Simulation summary

Rb2Mg2SbBi in P4mm, +2% uniaxial strain along [001], other dimensions held by HSE06@PBE → computed lowest direct bandgap 1.154 eV
AlIn6N7 in C2/m by PBE (remark: doubtful: the gap is so narrow that the bands may be crossed or inverted) → computed lowest direct bandgap 0.789 eV
ilmenite-type LiTaO3 in R-3 by r²SCAN0 → computed lowest direct bandgap 7.227 eV [observed: LiTaO3 (R3c): smallest direct gap 4.9 eV (298 K)]
Be3CdO4 in I-42m by PBE → computed lowest direct bandgap 3.049 eV